Calculated properties

When NaSe (R3m) is calculated with HSE06 hybrid DFT, the theoretical VBM–CBM gap is 1.38 eV.
We ran HISS on zinc oxide (ZnO) (I4/m, no. 87) and found that its theoretical VBM–CBM gap is 3.67 eV. In the lab, ZnO (P63mc) shows a band gap of 3.2 eV (bulk).